{"formula": "LaTaO4", "sg": "P2/c", "case": "[001] axis strained uniaxially by +0.5%", "xc": "r2SCAN meta-GGA", "mean electron effective mass [m_e]": 1.64}
{"formula": "Mg2SeSO8", "sg": "Amm2", "xc": "PBEsol+U", "mean electron effective mass [m_e]": 0.65}
{"formula": "3C-GaP", "case": "(001) plane strained biaxially by +2.4%, remaining dimensions unchanged", "xc": "GLLB-SC", "mean electron effective mass [m_e]": 0.11, "experiment": "GaP (F-43m): electron mass 0.25 m_e (n-type, cyclotron mass, B along [100], pulsed-field cyclotron resonance)"}
{"formula": "Ga3YN4", "sg": "Amm2", "xc": "DFT (PBE)", "mean electron effective mass [m_e]": 0.15}